Calculated properties

transition-state theory on rev-vdW-DF2//r²SCAN+rVV10 gives the etch step (*Ge)3GeCl + Cl2(g) → (*Ge)2GeCl2 + *GeCl (Cl2 breaking the Ge-Ge back bond) on H-terminated Ge(111) (one H per surface Ge atom) (A_cell = 1.25 nm²) (remark: r2SCAN+rVV10 missed its lab check on barriers; a lower path may exist) a log10 of the rate of crossing the barrier in s⁻¹ (from the gas at 1 Torr, per free site, 25 °C) of -3.7, a log10 of the rate of crossing the barrier in s⁻¹ (from the gas at 1 Torr, per free site, 250 °C) of -1.0, a log10 of the rate of crossing the barrier in s⁻¹ (from the gas at 1 Torr, per free site, 600 °C) of 0.6, a log10 of the rate constant of crossing the barrier in s⁻¹ (from the adsorbed state, 25 °C) of 1.9, a log10 of the rate constant of crossing the barrier in s⁻¹ (from the adsorbed state, 250 °C) of 6.4 and a log10 of the rate constant of crossing the barrier in s⁻¹ (from the adsorbed state, 600 °C) of 8.7.

transition-state theory on rev-vdW-DF2//r²SCAN+rVV10 gives the reaction O-SiH2(NEt2)* + H2O → O-SiH(NEt2)(OH)* + H2 (co-reactant's ligand exchange; following O-H* + SiH2(NEt2)2 → O-SiH2(NEt2)* + HNEt2; the grafted Si is bonded to one O of the surface) on α-cristobalite SiO2(101) with 4.9 single silanols per nm² (1.63 nm² cell) (remark: r2SCAN+rVV10 missed its lab check on barriers; a higher saddle may lie on the way) a log10 of the rate of crossing the barrier in s⁻¹ (from the gas at 1 Torr, per free site, 100 °C) of -8.9, a log10 of the rate of crossing the barrier in s⁻¹ (from the gas at 1 Torr, per free site, 200 °C) of -6.9, a log10 of the rate of crossing the barrier in s⁻¹ (from the gas at 1 Torr, per free site, 300 °C) of -5.6, a log10 of the rate of crossing the barrier in s⁻¹ (from the gas at 1 Torr, per free site, 400 °C) of -4.6, a log10 of the rate constant of crossing the barrier in s⁻¹ (from the adsorbed state, 100 °C) of -6.3 and a log10 of the rate constant of crossing the barrier in s⁻¹ (from the adsorbed state, 200 °C) of -2.6.